Calculated properties

compound; space group; case; theory; remark; result
F6IrSc; R-3; conduction-band electrons; r²SCAN + SOC; -; "Seebeck coefficient at 900 K (doping 1e+18 per cm³) -826 μV/K; Seebeck coefficient at 900 K (doping 1e+19 per cm³) -628 μV/K; Seebeck coefficient at 900 K (doping 1e+20 per cm³) -430 μV/K; Seebeck coefficient at 900 K (doping 1e+21 per cm³) -231 μV/K"
Hf2O5S2Y2; I4/mmm; p-type conduction; HSE06 + SOC; -; "Seebeck coefficient at 900 K (doping 1e+18 per cm³) 657 μV/K; Seebeck coefficient at 900 K (doping 1e+19 per cm³) 459 μV/K; Seebeck coefficient at 900 K (doping 1e+20 per cm³) 264 μV/K; Seebeck coefficient at 900 K (doping 1e+21 per cm³) 93 μV/K"
CCa2F2N2; P-3m1; p-type conduction; r²SCAN + SOC; The holes are so heavy that they may hop rather than move in bands, which the calculation assumes; "Seebeck coefficient at 900 K (doping 1e+18 per cm³) 876 μV/K; Seebeck coefficient at 900 K (doping 1e+19 per cm³) 678 μV/K; Seebeck coefficient at 900 K (doping 1e+20 per cm³) 479 μV/K; Seebeck coefficient at 900 K (doping 1e+21 per cm³) 281 μV/K"
monoclinic SiAs; C2/m; electrons; HSE06 + SOC; -; "Seebeck coefficient at 900 K (doping 1e+18 per cm³) -703 μV/K; Seebeck coefficient at 900 K (doping 1e+19 per cm³) -506 μV/K; Seebeck coefficient at 900 K (doping 1e+20 per cm³) -313 μV/K; Seebeck coefficient at 900 K (doping 1e+21 per cm³) -143 μV/K"
B4MoY; Pbam; p-type conduction; r²SCAN + SOC; The undoped crystal's own electrons and holes change the coefficient by 10 μV/K or more up to 10¹⁸ per cm³ at 300 K, up to 10¹⁹ at 600 K and up to 10²⁰ at 900 K, and the second set's often at heavier doping and lower temperature too. Those values, of which some even have their sign reversed, hang on the gap, and on giving electrons and holes the same relaxation time. r2SCAN usually makes a gap too narrow. HSE06 gives these bands a gap of 0.54 eV; "Seebeck coefficient at 900 K (doping 1e+18 per cm³) -11 μV/K; Seebeck coefficient at 900 K (doping 1e+19 per cm³) 14 μV/K; Seebeck coefficient at 900 K (doping 1e+20 per cm³) 169 μV/K; Seebeck coefficient at 900 K (doping 1e+21 per cm³) 120 μV/K"
high-temperature clinoenstatite (MgO3Si); -; p-type conduction; r²SCAN + SOC; -; "Seebeck coefficient at 900 K (doping 1e+18 per cm³) 780 μV/K; Seebeck coefficient at 900 K (doping 1e+19 per cm³) 582 μV/K; Seebeck coefficient at 900 K (doping 1e+20 per cm³) 383 μV/K; Seebeck coefficient at 900 K (doping 1e+21 per cm³) 185 μV/K"
orthorhombic CaO3Zr; Pnma; p-type conduction; HSE06 + SOC; -; "Seebeck coefficient at 900 K (doping 1e+18 per cm³) 904 μV/K; Seebeck coefficient at 900 K (doping 1e+19 per cm³) 706 μV/K; Seebeck coefficient at 900 K (doping 1e+20 per cm³) 508 μV/K; Seebeck coefficient at 900 K (doping 1e+21 per cm³) 316 μV/K"
cobaltite (AsCoS); -; p-type conduction; HSE06 + SOC; -; "Seebeck coefficient at 900 K (doping 1e+18 per cm³) 744 μV/K; Seebeck coefficient at 900 K (doping 1e+19 per cm³) 545 μV/K; Seebeck coefficient at 900 K (doping 1e+20 per cm³) 349 μV/K; Seebeck coefficient at 900 K (doping 1e+21 per cm³) 164 μV/K"
La2HfO5; Pnma; holes; r²SCAN + SOC; -; "Seebeck coefficient at 900 K (doping 1e+18 per cm³) 830 μV/K; Seebeck coefficient at 900 K (doping 1e+19 per cm³) 632 μV/K; Seebeck coefficient at 900 K (doping 1e+20 per cm³) 433 μV/K; Seebeck coefficient at 900 K (doping 1e+21 per cm³) 236 μV/K"
InSeF; C2/m; electrons; HSE06 + SOC; -; "Seebeck coefficient at 900 K (doping 1e+18 per cm³) -463 μV/K; Seebeck coefficient at 900 K (doping 1e+19 per cm³) -269 μV/K; Seebeck coefficient at 900 K (doping 1e+20 per cm³) -106 μV/K"
ordered Ge0.75Si0.25O2; P3221; conduction-band electrons; HSE06 + SOC; -; "Seebeck coefficient at 900 K (doping 1e+18 per cm³) -537 μV/K; Seebeck coefficient at 900 K (doping 1e+19 per cm³) -341 μV/K; Seebeck coefficient at 900 K (doping 1e+20 per cm³) -159 μV/K"
BaLa2O4; Cmcm; p-type conduction; HSE06 + SOC; -; "Seebeck coefficient at 900 K (doping 1e+18 per cm³) 820 μV/K; Seebeck coefficient at 900 K (doping 1e+19 per cm³) 622 μV/K; Seebeck coefficient at 900 K (doping 1e+20 per cm³) 423 μV/K; Seebeck coefficient at 900 K (doping 1e+21 per cm³) 225 μV/K"